Calculated properties

derived from perturbation theory for the dielectric response (r²SCAN) gives MgSn6Ge7Te14 (space group R3) an average Ge BEC of 6.18 e and a maximum principal refractive index n_max of 6.35.